{"compound": "[WO2(C2HO4)(C2O4)(OH)]²⁻(aq)", "system": "distorted octahedral, singlet, ligand bound by 3 carboxyl O, protonated at carboxyl O; ligand, in any protonation state: oxalate", "method": "B3LYP-D4/C-PCM with no outer waters", "bond distance from tungsten to the nearest carboxyl oxygen of the ligand [Å]": 2.080, "length of the longest tungsten–carboxyl oxygen bond [Å]": 2.299, "shortest W=O distance [Å]": 1.736, "longest bond length from W to oxo [Å]": 1.746, "d(W–OH) [Å]": 1.905}